DFT results

ordered CoNiSi0.5Ge1.5 (Pm), 1/1 superlattice | DFT-r2SCAN | D(E) averaged from about 0.4 eV below to about 0.4 eV above E_F: 0.334 states/eV per atom
MoSe2, isolated sheet | DFT (LDA) | IP: 5.57 eV
InGaSe2, sheet, two layers, parallel, Se over Se | PBE+D3(BJ) | interlayer binding energy of the bilayer: 0.195 J/m^2
Cd2ZnS2Te (Imm2) | DFT-PBE | volume per atom: 27.1 A^3/atom
ordered Ga0.5Al0.5Sb0.5As0.5 (Cm), 4/4 superlattice | PET-MAD-S 1.6 (machine-learned potential) | volume per atom: 25.9 A^3/atom
PdRh (R-3m), 2/2 superlattice | DFT-PBEsol | volume per atom: 14.0 A^3/atom
ordered Hf0.5Ti0.5NbCN (P3m1), 2/2 superlattice | AM05 | D(E) averaged from about 0.4 eV below to about 0.4 eV above E_F: 0.260 states/eV per atom
CsSnBrCl2 (P4/mmm) | DFT-PBEsol | Hill-averaged shear modulus G_H: 10.17 GPa | polycrystalline Young's modulus (Hill): 26.89 GPa | C11: 58.42 GPa | C12: 10.41 GPa | C13: 8.20 GPa | C33: 55.85 GPa